Simulation summary

| compound | space group | system | theory | volume [Å³/atom] |
|---|---|---|---|---|
| Sr2TiNbO6 | I4/m, tetragonal | uniaxially strained by +1% along [110] | r2SCAN meta-GGA | 12.6 |